Simulation summary

We ran HISS on a C dangling bond back-bonded to three Si atoms near the SiO₂/4H-SiC(112̄0) interface (0.9 Å on the 4H-SiC side of interface 1) (remark: one site in one model; one charge is only metastable; the same calculation in HSE06 failed its lab check) and found that its trap energy ET − EV for the +1/0 transition, with EV of 4H-SiC is -0.09 eV.